First-principles data

crystal; space group; system; theory; result
AgGa5Te8; C2; holes; HSE06 + spin-orbit coupling; "Seebeck coefficient at 900 K (doping 1e+18 per cm³) 17 μV/K; Seebeck coefficient at 900 K (doping 1e+19 per cm³) 399 μV/K; Seebeck coefficient at 900 K (doping 1e+20 per cm³) 240 μV/K; Seebeck coefficient at 900 K (doping 1e+21 per cm³) 78 μV/K"
MgZn2F6; P-31m; electrons; HSE06 + spin-orbit coupling; "Seebeck coefficient at 900 K (doping 1e+18 per cm³) -547 μV/K; Seebeck coefficient at 900 K (doping 1e+19 per cm³) -351 μV/K; Seebeck coefficient at 900 K (doping 1e+20 per cm³) -166 μV/K"
Ag2SnF6; P42/mnm; electrons; HSE06 + spin-orbit coupling; "Seebeck coefficient at 900 K (doping 1e+18 per cm³) -552 μV/K; Seebeck coefficient at 900 K (doping 1e+19 per cm³) -355 μV/K; Seebeck coefficient at 900 K (doping 1e+20 per cm³) -171 μV/K"
BaLa2MgO5; Immm; holes; HSE06 + spin-orbit coupling; "Seebeck coefficient at 900 K (doping 1e+18 per cm³) 827 μV/K; Seebeck coefficient at 900 K (doping 1e+19 per cm³) 629 μV/K; Seebeck coefficient at 900 K (doping 1e+20 per cm³) 430 μV/K; Seebeck coefficient at 900 K (doping 1e+21 per cm³) 233 μV/K"
MgInAlS4; I-4; holes; HSE06 + spin-orbit coupling; "Seebeck coefficient at 900 K (doping 1e+18 per cm³) 840 μV/K; Seebeck coefficient at 900 K (doping 1e+19 per cm³) 642 μV/K; Seebeck coefficient at 900 K (doping 1e+20 per cm³) 443 μV/K; Seebeck coefficient at 900 K (doping 1e+21 per cm³) 245 μV/K"
BaSnO2; P21/c; holes; HSE06 + spin-orbit coupling; "Seebeck coefficient at 900 K (doping 1e+18 per cm³) 669 μV/K; Seebeck coefficient at 900 K (doping 1e+19 per cm³) 471 μV/K; Seebeck coefficient at 900 K (doping 1e+20 per cm³) 276 μV/K; Seebeck coefficient at 900 K (doping 1e+21 per cm³) 102 μV/K"
LuBi2O4Cl; P4/mmm; holes; r2SCAN + spin-orbit coupling; "Seebeck coefficient at 900 K (doping 1e+18 per cm³) 745 μV/K; Seebeck coefficient at 900 K (doping 1e+19 per cm³) 547 μV/K; Seebeck coefficient at 900 K (doping 1e+20 per cm³) 353 μV/K; Seebeck coefficient at 900 K (doping 1e+21 per cm³) 181 μV/K"
Nb2Co2GaBi; I-42d; holes; HSE06 + spin-orbit coupling; "Seebeck coefficient at 900 K (doping 1e+18 per cm³) 737 μV/K; Seebeck coefficient at 900 K (doping 1e+19 per cm³) 600 μV/K; Seebeck coefficient at 900 K (doping 1e+20 per cm³) 405 μV/K; Seebeck coefficient at 900 K (doping 1e+21 per cm³) 226 μV/K"
AgMg2InS4; I-42m; holes; HSE06 + spin-orbit coupling; "Seebeck coefficient at 900 K (doping 1e+18 per cm³) 814 μV/K; Seebeck coefficient at 900 K (doping 1e+19 per cm³) 615 μV/K; Seebeck coefficient at 900 K (doping 1e+20 per cm³) 417 μV/K; Seebeck coefficient at 900 K (doping 1e+21 per cm³) 224 μV/K"
Cs3ReO5; Cmcm; electrons; r2SCAN + spin-orbit coupling; "Seebeck coefficient at 900 K (doping 1e+18 per cm³) -749 μV/K; Seebeck coefficient at 900 K (doping 1e+19 per cm³) -551 μV/K; Seebeck coefficient at 900 K (doping 1e+20 per cm³) -352 μV/K; Seebeck coefficient at 900 K (doping 1e+21 per cm³) -154 μV/K"
Cu2ZrSe3; C2/m; electrons; HSE06 + spin-orbit coupling; "Seebeck coefficient at 900 K (doping 1e+18 per cm³) -586 μV/K; Seebeck coefficient at 900 K (doping 1e+19 per cm³) -437 μV/K; Seebeck coefficient at 900 K (doping 1e+20 per cm³) -243 μV/K; Seebeck coefficient at 900 K (doping 1e+21 per cm³) -67 μV/K"
Cu2ZnTiS4; I-42m; electrons; HSE06 + spin-orbit coupling; "Seebeck coefficient at 900 K (doping 1e+18 per cm³) -715 μV/K; Seebeck coefficient at 900 K (doping 1e+19 per cm³) -517 μV/K; Seebeck coefficient at 900 K (doping 1e+20 per cm³) -321 μV/K; Seebeck coefficient at 900 K (doping 1e+21 per cm³) -142 μV/K"